First-principles data

* Cs2NaO9P3 (space group R3), temperature: 300: Boltzmann equation in PET-MAD, on a structure that the potential relaxed and DFT didn't average fractional linewidth Γ/ω at T = 300 K from the phonon BTE with an ML potential 11.40 %
* CaCu3Ti4O12 (space group Im-3), temperature: 300: Boltzmann equation in PET-OMat, on a structure that the potential relaxed and DFT didn't average fractional linewidth Γ/ω at T = 300 K from the phonon BTE with an ML potential 5.12 %, off-diagonal fraction κ_OD/κ_L at 300 K (phonon Boltzmann transport, MLFF) 30.88 %, fractional four-phonon scattering rate Γ_4/Γ_tot of heat-carrying phonons at 300 K from the Boltzmann transport equation (BTE) using an ML interatomic potential 17.7 %, MFP below which phonons contribute 50% of κ_lat at 300 K (ML potential, BTE) 3.3 nm
* Ag3GeTe3 (space group R-3), temperature: 300: Boltzmann equation in PET-MAD, on a structure that the potential relaxed and DFT didn't average fractional linewidth Γ/ω at T = 300 K from the phonon BTE with an ML potential 13.82 %
* Cs2PbSnTe4 (space group P21/c), temperature: 300: Boltzmann equation in PET-MAD, on a structure that the potential relaxed and DFT didn't average fractional linewidth Γ/ω at T = 300 K from the phonon BTE with an ML potential 8.43 %
* K3CuO2 (potassium copper oxide) (space group P41212), temperature: 300: Boltzmann equation in PET-MAD, on a structure that the potential relaxed and DFT didn't average fractional linewidth Γ/ω at T = 300 K from the phonon BTE with an ML potential 11.70 %
* NaCl (sodium chloride) (space group P63/mmc), temperature: 300: Boltzmann equation in PET-MAD, on a structure that the potential relaxed and DFT didn't average fractional linewidth Γ/ω at T = 300 K from the phonon BTE with an ML potential 4.49 %
* SbSeTeTl (space group R3m), temperature: 300: Boltzmann equation in PET-MAD, on a structure that the potential relaxed and DFT didn't average fractional linewidth Γ/ω at T = 300 K from the phonon BTE with an ML potential 12.80 %
* BaCu2S2 (barium copper sulfide) (space group I4/mmm), temperature: 300: Boltzmann equation in PET-MAD, on a structure that the potential relaxed and DFT didn't average fractional linewidth Γ/ω at T = 300 K from the phonon BTE with an ML potential 11.38 %
* CsKSnTe3 (cesium potassium tin telluride) (space group P21/c), temperature: 300: Boltzmann equation in PET-MAD, on a structure that the potential relaxed and DFT didn't average fractional linewidth Γ/ω at T = 300 K from the phonon BTE with an ML potential 9.14 %
* O2V(M), temperature: 300: Boltzmann equation in PET-OMat, on a structure that the potential relaxed and DFT didn't average fractional linewidth Γ/ω at T = 300 K from the phonon BTE with an ML potential 2.54 %, off-diagonal fraction κ_OD/κ_L at 300 K (phonon Boltzmann transport, MLFF) 3.66 %, fractional four-phonon scattering rate Γ_4/Γ_tot of heat-carrying phonons at 300 K from the Boltzmann transport equation (BTE) using an ML interatomic potential 5.9 %, MFP below which phonons contribute 50% of κ_lat at 300 K (ML potential, BTE) 15.6 nm
* RbFeO2 (rubidium iron oxide) (space group P212121), temperature: 300: Boltzmann equation in PET-OMat, on a structure that the potential relaxed and DFT didn't average fractional linewidth Γ/ω at T = 300 K from the phonon BTE with an ML potential 8.20 %
* Tl2Ti2O5 (thallium titanium oxide) (space group C2/m), temperature: 300: Boltzmann equation in PET-MAD, on a structure that the potential relaxed and DFT didn't average fractional linewidth Γ/ω at T = 300 K from the phonon BTE with an ML potential 14.66 %
* LiCuCl4 (lithium copper chloride) (space group P21/c), temperature: 300: Boltzmann equation in PET-MAD, on a structure that the potential relaxed and DFT didn't average fractional linewidth Γ/ω at T = 300 K from the phonon BTE with an ML potential 11.13 %
* Mg4NiO5 (space group R-3m), temperature: 300: Boltzmann equation in PET-OMat, on a structure that the potential relaxed and DFT didn't average fractional linewidth Γ/ω at T = 300 K from the phonon BTE with an ML potential 1.04 %, off-diagonal fraction κ_OD/κ_L at 300 K (phonon Boltzmann transport, MLFF) 3.46 %, fractional four-phonon scattering rate Γ_4/Γ_tot of heat-carrying phonons at 300 K from the Boltzmann transport equation (BTE) using an ML interatomic potential 8.5 %, MFP below which phonons contribute 50% of κ_lat at 300 K (ML potential, BTE) 17.4 nm
* H2MgO2 (space group P-3m1), temperature: 300: Boltzmann equation in PET-MAD, on a structure that the potential relaxed and DFT didn't average fractional linewidth Γ/ω at T = 300 K from the phonon BTE with an ML potential 44.34 %
* Ag3CsKTe4Y (space group Pnma), temperature: 300: Boltzmann equation in PET-MAD, on a structure that the potential relaxed and DFT didn't average fractional linewidth Γ/ω at T = 300 K from the phonon BTE with an ML potential 12.80 %